{"formula": "NbOsSb", "sg": "No. 216", "xc": "PBEsol", "isotropic shear modulus μ (Hill approximation) [GPa]": 75.39, "isotropic Young's modulus in the Voigt–Reuss–Hill (VRH) scheme [GPa]": 200.7, "C11 [GPa]": 296.0, "C12 [GPa]": 148.8, "C44 [GPa]": 76.59}
{"formula": "Mg5Se2Te3", "sg": "I-4m2", "xc": "vdW-DF-C09", "isotropic shear modulus μ (Hill approximation) [GPa]": 13.50, "isotropic Young's modulus in the Voigt–Reuss–Hill (VRH) scheme [GPa]": 36.46, "C11 [GPa]": 62.84, "C12 [GPa]": 25.90, "C13 [GPa]": 35.52}
{"formula": "CdZn4S4Se", "sg": "No. 160", "xc": "PET-OMAD-S (machine-learned potential)", "isotropic shear modulus μ (Hill approximation) [GPa]": 28.46, "isotropic Young's modulus in the Voigt–Reuss–Hill (VRH) scheme [GPa]": 74.98, "C11 [GPa]": 105.5, "C12 [GPa]": 52.19, "C13 [GPa]": 41.53, "C33 [GPa]": 135.1}
{"formula": "Mg2NiAu3", "sg": "No. 166", "xc": "PET-OMat-S (machine-learned potential)", "isotropic shear modulus μ (Hill approximation) [GPa]": 36.59, "isotropic Young's modulus in the Voigt–Reuss–Hill (VRH) scheme [GPa]": 98.51, "C11 [GPa]": 164.8, "C12 [GPa]": 92.11, "C13 [GPa]": 70.48, "C33 [GPa]": 166.3}
{"formula": "SrHfF6", "sg": "No. 166", "xc": "PET-MAD-S 1.6+D3(BJ) (machine-learned potential)", "remark": "doubtful: the cell is unstable against strain in DFT", "isotropic shear modulus μ (Hill approximation) [GPa]": 15.66, "isotropic Young's modulus in the Voigt–Reuss–Hill (VRH) scheme [GPa]": 43.54, "VRH Poisson's ratio": 0.390, "polycrystalline longitudinal sound velocity [km/s]": 3.909, "transverse elastic wave velocity in the polycrystal [km/s]": 1.659, "θ_D from the mean sound velocity [K]": 232.4}
{"formula": "CoSnSi", "sg": "No. 11", "xc": "SevenNet-0 (machine-learned potential)", "isotropic shear modulus μ (Hill approximation) [GPa]": 26.37, "isotropic Young's modulus in the Voigt–Reuss–Hill (VRH) scheme [GPa]": 73.19, "VRH Poisson's ratio": 0.388, "polycrystalline longitudinal sound velocity [km/s]": 4.499, "transverse elastic wave velocity in the polycrystal [km/s]": 1.927, "θ_D from the mean sound velocity [K]": 257.1}
{"formula": "Na2BiInTe4", "sg": "No. 10", "xc": "SevenNet-0 (machine-learned potential)", "isotropic shear modulus μ (Hill approximation) [GPa]": 12.09, "isotropic Young's modulus in the Voigt–Reuss–Hill (VRH) scheme [GPa]": 31.49, "VRH Poisson's ratio": 0.302, "polycrystalline longitudinal sound velocity [km/s]": 2.749, "transverse elastic wave velocity in the polycrystal [km/s]": 1.465, "θ_D from the mean sound velocity [K]": 152.8}
{"formula": "Ta2W2Mo", "sg": "No. 107", "xc": "EAM (force field)", "isotropic shear modulus μ (Hill approximation) [GPa]": 106.8, "isotropic Young's modulus in the Voigt–Reuss–Hill (VRH) scheme [GPa]": 279.7, "C11 [GPa]": 364.3, "C12 [GPa]": 182.5, "C13 [GPa]": 182.0, "C33 [GPa]": 371.9}
{"formula": "BeO2", "sg": "No. 205", "xc": "PET-OMat-S (machine-learned potential)", "isotropic shear modulus μ (Hill approximation) [GPa]": 114.5, "isotropic Young's modulus in the Voigt–Reuss–Hill (VRH) scheme [GPa]": 290.8, "C11 [GPa]": 278.5, "C12 [GPa]": 176.0, "C44 [GPa]": 194.6, "VRH Poisson's ratio": 0.269}
{"formula": "SrLi2SiSSe3", "sg": "Cm", "xc": "MACE-MPA-0 (machine-learned potential)", "isotropic shear modulus μ (Hill approximation) [GPa]": 21.41, "isotropic Young's modulus in the Voigt–Reuss–Hill (VRH) scheme [GPa]": 54.83, "VRH Poisson's ratio": 0.281, "polycrystalline longitudinal sound velocity [km/s]": 4.421, "transverse elastic wave velocity in the polycrystal [km/s]": 2.441, "θ_D from the mean sound velocity [K]": 284.6}
{"formula": "CaSnWO6", "sg": "No. 149", "xc": "PBEsol", "isotropic shear modulus μ (Hill approximation) [GPa]": 46.25, "isotropic Young's modulus in the Voigt–Reuss–Hill (VRH) scheme [GPa]": 120.3, "C11 [GPa]": 229.8, "C12 [GPa]": 119.2, "C13 [GPa]": 55.89}
{"formula": "Cr3ReFe2Al2", "sg": "Fmmm", "xc": "PBEsol", "isotropic shear modulus μ (Hill approximation) [GPa]": 126.6, "isotropic Young's modulus in the Voigt–Reuss–Hill (VRH) scheme [GPa]": 324.9, "highest phonon frequency at q = 0 for the cell used in the calculation [1/cm]": 432.5, "VRH Poisson's ratio": 0.283, "polycrystalline longitudinal sound velocity [km/s]": 6.848, "transverse elastic wave velocity in the polycrystal [km/s]": 3.768}